At the r2SCAN level, I in an interstitial position (I_i) in TiAlN2 (space group I41/amd, #141) (most stable site, I replaces N and kicks it off its lattice site, I bonded to 3 Al, 3 Ti and 11 N, displaced N off-lattice, I from HI releasing H2) (remark: not checked against measurements; the small cell strains the interstitial, raising its energy) shows a solution energy (without zero-point energy) of 14.66 eV and a solution energy (with zero-point energy) of 14.70 eV.
At the r2SCAN+rVV10 level, one H2O molecule in amorphous phase of Y2Si2O7 (lowest-energy interstitial site of one cell, centre 2.19 Å from the nearest pristine host atom, shortest contact with the host H···O 1.23 Å) (remark: not checked against measurements; a learned potential made the glass; for the intact gas, which may also react with the glass) shows a solution energy (from the free gas, negative if bound) of -1.42 eV and a zero-point correction to the solution energy of 0.07 eV.